Calculations on a Vac_O center in hafnia in Pca2₁, #29 (O site, CN = 4 (Hf), d_avg = 2.18 Å, M = 1 μB (q = +1), 0 μB (q = 0), metastable at q = +1) with DD-r2SCAN (remark: such values missed their lab check) yield an Eem^vert (e⁻ capture, initial q = +1) of 1.51 eV, a vertical electron photoionization energy of the defect in charge state 0 of 3.61 eV, a vertical optical emission energy, defect to valence band, charge 0 before capture of 3.27 eV and a vertical hole photoionization energy of the defect in charge state +1 of 5.37 eV.